Computed values

## Li3Na3Sb2 (space group P-4m2)
HSE06 with spin-orbit coupling results
excess of the least direct gap over the band gap by HSE06 with spin-orbit coupling: 0.05 eV
narrowing of HSE06's band gap by spin-orbit coupling: 0.21 eV

## NaLiBi2Te2Se2 (space group R-3m)
HSE06 with spin-orbit coupling results
excess of the least direct gap over the band gap by HSE06 with spin-orbit coupling: 0.06 eV
narrowing of HSE06's band gap by spin-orbit coupling: 0.84 eV

## BiNaPb2Se4 (space group C2/m)
HSE06 with spin-orbit coupling results
excess of the least direct gap over the band gap by HSE06 with spin-orbit coupling: 0.14 eV
narrowing of HSE06's band gap by spin-orbit coupling: 0.61 eV

## InGa3Sb4 (space group P-43m)
HSE06 with spin-orbit coupling results
excess of the least direct gap over the band gap by HSE06 with spin-orbit coupling: 0.00 eV
narrowing of HSE06's band gap by spin-orbit coupling: 0.25 eV